DFT results

| Formula | System | Method | Remark | Decades of uptake selectivity, oxidised W over HfO2, at 150 °C | Decades of uptake selectivity, oxidised W over HfO2, at 250 °C |
|---|---|---|---|---|---|
| a-WO3 (4.1 OH/nm², model of W native oxide) vs. a-HfO2 (6.7 OH/nm²) | initial uptake of tetrakis(dimethylamido)hafnium after the inhibitor butanethiol (100 Pa; a layer with a one-molecule gap in each cell wherever it stays), precursor at 10 Pa | transition-state theory on HSE06-D3(BJ)//r²SCAN+rVV10 (no better than guessing on published processes) | r2SCAN+rVV10 missed its lab check on sticking probabilities; first steps on ideal surfaces, not a film's selectivity; one patch of a glass that a learned potential made; this approach missed its lab check on selectivity; uptake on HfO2 is rough; uptake on oxidised W is rough | 0.0 | 0.2 |